DFT-HSE06 predicts that a Si dangling bond with three O back-bonds near the nitrided SiO₂/Si₀.₇₅Ge₀.₂₅(110) interface, with the Si₀.₇₅Ge₀.₂₅ strained to Si (6.1 Å into the amorphous SiO2 from interface 1, total charge 0, reaction: Si• + H2O → Si-OH + H) (remark: one path at one site in one model; the bonds that change differ from those named; only one step of a longer route, starting from an intermediate; the products have a lower arrangement; not checked against measurements) has an energy of the final state with respect to the neutral dangling bond plus free H₂O of -0.48 eV. LC-ωPBE predicts that a Si dangling bond (three O back bonds) near the SiO₂/Si(001) interface (model 4) (3.3 Å into the amorphous SiO2 from interface 1, total charge 0, reaction: Si• + H2O → Si-OH + H) (remark: one path at one site in one model; the bonds that change differ from those named; only one step of a longer route, starting from an intermediate; not checked against measurements) has an energy of the final state with respect to the neutral dangling bond plus free H₂O of -0.51 eV. r2SCAN+rVV10 gives a Ga dangling bond back-bonded to three N atoms near the HfO₂/GaN(0001) interface (0.7 Å into the GaN from interface 1, the Ga face, (0001), of GaN against HfO2, total charge 0, reaction: Ga• + H2O → Ga-OH + H) (remark: one path at one site in one model; the end was held apart, and is no minimum; the released atom ends up bonded, not free; not checked against measurements) an energy of the final state with respect to the neutral dangling bond plus free H₂O of -0.07 eV.